First-principles data

r2SCAN+rVV10 gives C16H17NO4S2 (P-1) a formation energy of -0.20 eV per atom. r2SCAN meta-GGA predicts that fluorite-type mercury difluoride has a formation energy of -1.61 eV per atom. When HgF2 (Fm-3m) is measured, the formation enthalpy is -100 kcal/mol (298 K). r2SCAN+rVV10 predicts that Tl4Ca3Cl10 (I4/mmm, #139) has a formation energy of -2.02 eV per atom. r2SCAN+rVV10 gives NaBeInBr4 (P21/m) a formation energy of -1.21 eV per atom. r2SCAN meta-GGA gives ScRhSn2 (Cmcm, #63) a formation energy of -0.63 eV per atom. r2SCAN+rVV10 gives C6H17Cl3GeO2P2 (P-1) a formation energy of -0.53 eV per atom. r2SCAN meta-GGA gives Ti3Mn2Pt (P4/mmm) a formation energy of -0.46 eV per atom. r2SCAN meta-GGA predicts that NdOs2Si2 (I4/mmm, #139) has a formation energy of -0.76 eV per atom.